First-principles data

Formula & System & Theory & Remark & Length of the Cl–H bond in the adsorbed state [Å] \\
\hline
HCl* on NiSi₂(111) (Si-terminated) with 9.5 Cl per nm² pre-adsorbed & 1.15 nm² of surface per periodic cell & rev-vdW-DF2 & the surface itself rearranges & 1.30 \\